amorphous InGaZnO4, O atom (bonded to 1 In and 2 Ga; 2.61 Å from the defect) at an O vacancy holding one H (charge -1; as H on metal; the missing O was bonded to 2 In and 1 Ga; nearest metals In at 1.9 Å, In at 2.5 Å, Ga at 3.1 Å, Ga at 3.7 Å and Ga at 3.8 Å)
functional: HSE06 on r²SCAN geometries
remark: such values missed their lab check; a learned potential made the glass; it may ionize in a larger cell; metals trap two of the electrons, and in HSE06 such forms are almost never as stable as charge +1
nuclear quadrupole coupling constant C_Q of ¹⁷O: 7.05 MHz

amorphous In-Ga-Zn-O (In:Ga:Zn = 2:1:1), O atom (bonded to 2 In and 2 Zn at 2.04 to 2.15 Å), non-defective cell, melt-quench realization 4
functional: LAK on r²SCAN geometries
remark: such values missed their lab check; a learned potential made the glass; the sign means little, as η is near 1
nuclear quadrupole coupling constant C_Q of ¹⁷O: 3.51 MHz

amorphous In-Ga-Zn-O (In:Ga:Zn = 10:1:1), O atom (bonded to 2 In and 1 Zn; to 3 In and 1 Zn without the defect; 2.30 Å from the defect) at an O vacancy (charge +2; the missing O was bonded to 3 In and 1 Zn; nearest metals In at 2.5 Å, In at 2.5 Å, In at 2.6 Å, Zn at 2.7 Å and In at 3.3 Å)
functional: LAK on r²SCAN geometries
remark: such values missed their lab check; a learned potential made the glass
nuclear quadrupole coupling constant C_Q of ¹⁷O: 4.27 MHz

amorphous In-Ga-Zn-O (In:Ga:Zn = 4:1:1), O atom (bonded to 4 In; 3.30 Å from the defect) at interstitial H (charge +1; as a hydroxyl; nearest metals In at 2.6 Å, In at 2.6 Å, In at 2.7 Å, In at 3.2 Å and In at 3.5 Å)
functional: HSE06 on r²SCAN geometries
remark: such values missed their lab check; a learned potential made the glass; the structure isn't a minimum in HSE06
nuclear quadrupole coupling constant C_Q of ¹⁷O: -1.62 MHz

amorphous Ga2O3, O atom (bonded to 4 Ga; to 3 Ga without the defect; 2.80 Å from the defect) at interstitial H (charge +1; as a hydroxyl; nearest metals Ga at 2.4 Å, Ga at 2.5 Å, Ga at 2.5 Å, Ga at 2.7 Å and Ga at 2.8 Å)
functional: LAK on r²SCAN geometries
remark: such values missed their lab check; a learned potential made the glass
nuclear quadrupole coupling constant C_Q of ¹⁷O: -3.93 MHz

amorphous In-Ga-Zn-O (In:Ga:Zn = 1:2:1), O atom (bonded to 2 In, 1 Ga and 1 Zn at 1.92 to 2.22 Å), non-defective cell, melt-quench realization 3
functional: LAK on r²SCAN geometries
remark: such values missed their lab check; a learned potential made the glass
nuclear quadrupole coupling constant C_Q of ¹⁷O: 1.40 MHz